Simulation summary

| Formula | Symmetry | Case | Functional | Remark | Result |
|---|---|---|---|---|---|
| bare Co(0001) | - | surface Co atom (bonded to H and 9 Co, and to S of the adsorbate; 0.1 Å above the adsorbate-free surface's top heavy atom) beside reacted PhSH (split into C6H5S (on Co) and H (on Co)), coverage 1.19 per nm² | PBEsol ΔSCF on r2SCAN+rVV10 geometries | its lab check passed, but had no case like this; other products may be lower; about the mean of a spin-split line | ΔBE(Co 2p3/2) vs. the substrate peak -0.12 eV |
| gaseous IrF(CO)2 | - | name: dicarbonylfluoroiridium | ωB97M-V//ωB97X-D3(BJ) | - | Ir 5d weight in the hole orbital created by vertical ionization 71 %; Ir 6s weight in the hole orbital created by vertical ionization 23 %; r.m.s. radius of the orbital that loses an electron on vertical ionisation 1.3 angstrom |
| Cu | Fm-3m | adsorbed N* on the (100) facet, (9 -1 1) vicinal without reconstruction, 11.4 Å wide terraces separated by steps running along [011], step-bound N with bonds to 2 edge Cu and 2 terrace Cu, N–N spacing 7.6 Å along the step | PBEsol | not checked against measurements | energy relative to the most stable terrace site 0.05 eV |
| surface reaction MoO2Br2* + Al* ⟶ MoO2Br* + AlBr* on the Mo(111) slab | - | - | optB88-vdW//rev-vdW-DF2 | this method puts whole depositions too far uphill | reaction energy for separately adsorbed reactants and products -0.15 eV |
| gas-phase reaction BCl2(StBu) → BCl2(SH) + Me2C=CH2 | - | - | ωB97M(2)//PBE0-D3(BJ) | not checked against measurements | enthalpy of reaction at 298 K 80.3 kJ/mol |
| gas-phase dissociative electron attachment e⁻ + BMe2(OMe) → BMe(OMe) + CH3⁻ | - | - | r2SCAN-D4//ωB97X-D3(BJ) | not checked against measurements | Eth (thermochemical, 0 K) 4.16 eV |
| ZrSiO4 | I4_1/amd | interstitial H (H_i) diffusion, path: the lowest for long-range travel along one line, charge +1 | PBEsol | not checked against measurements | minimum eigenvalue of ΔPij = Pij(saddle) − ⟨Pij(ground state)⟩, averaged over orientations, P being the elastic dipole tensor (positive for expansion) -1.0 eV; middle principal value of the elastic dipole difference between the transition state and the orientational average of the ground state, positive for expansion -0.2 eV; largest eigenvalue of ΔPij = Pij(saddle) − ⟨Pij(ground state)⟩ averaged over orientations (positive for lattice expansion) 2.3 eV |
| slab of Pca2_1 Hf0.5Zr0.5O2(001) in contact on both sides with the Co face of short-circuited CoSi2(001) electrodes | - | 8 cation planes thick, ordered alloy, fluorite-type CoSi2 strained to fit the film, abrupt single-domain model, polarization counted from cubic fluorite, polarized from bottom to top, with one O vacancy in the outermost layer at the bottom interface, one per 53 Å², neutral cell | r2SCAN+rVV10 | not checked against measurements; the electrode is strained by up to 5.1% | nearest Zr-to-vacancy distance (relaxed) 2.09 angstrom; nearest Si-to-vacancy distance (relaxed) 2.43 angstrom; nearest O-to-vacancy distance (relaxed) 2.34 angstrom; nearest Hf-to-vacancy distance (relaxed) 2.19 angstrom; nearest Co-to-vacancy distance (relaxed) 1.91 angstrom |
| W in place of one Ru atom 4.6 Å below the Ru(10-10) surface | - | - | r2SCAN+rVV10 on rescaled rev-vdW-DF2 geometries | the same calculation in rev-vdW-DF2 missed its lab check on pure metals | energy to replace one ruthenium atom with tungsten using the elemental solids as reservoirs -0.20 eV |
| gas-phase reaction WF6 + Si(CH3)(OSiH3)3 → W(CH3)F5 + SiF(OSiH3)3 | - | second reactant: a molecular model of a methyl; surface modeled: a low-k organosilicate | r2SCAN-D4//ωB97X-D3(BJ) | not checked against measurements | enthalpy of activation at 298 K (singlet pathway, from separated reactants) 208.6 kJ/mol |
| InGaZnO4 in the amorphous phase | - | Zn atom (bonded to 6 O; 3.93 Å from the defect) at interstitial H (charge -1; as a hydroxyl; nearest metals Ga at 2.4 Å, Ga at 2.5 Å, Ga at 2.7 Å, In at 2.8 Å and Ga at 2.9 Å) | LAK on r2SCAN geometries | such values missed their lab check; a learned potential made the glass; it may ionize in a larger cell; metals trap two of the electrons, and in HSE06 such forms are almost never as stable as charge +1 | C_Q(⁶⁷Zn) 20.8 MHz |
| Nb5Te4 | I4/m | r2SCAN structure | r2SCAN | - | specific Sharvin conductance, (001) plane 0.402 ×10¹⁵ S/m²; specific Sharvin conductance, (100) plane 0.272 ×10¹⁵ S/m²; specific Sharvin conductance, (110) plane 0.273 ×10¹⁵ S/m²; specific Sharvin conductance, (101) plane 0.387 ×10¹⁵ S/m²; specific Sharvin conductance, (111) plane 0.375 ×10¹⁵ S/m² |